DFT (r2SCAN) run on trigonal Cd3Mn3Se4Te2 (space group P3m1, trigonal) (remark: not the ground state) finished: net moment = 1.2 μB per atom
optB88-vdW+SOC run on tetragonal intermetallic Ta3Mn2Fe (space group P4/mmm, tetragonal), lattice fixed to that of V3Mn2Fe finished: net moment = 0.1 μB per atom
DFT (LDA) run on tetragonal intermetallic FeMnNi (space group I4mm, tetragonal) (remark: doubtful) finished: net moment = 0.2 μB per atom
DFT (PBEsol) run on trigonal Mn2RuC6P6 (space group P-31m, trigonal) (remark: not the ground state) finished: net moment = 0.7 μB per atom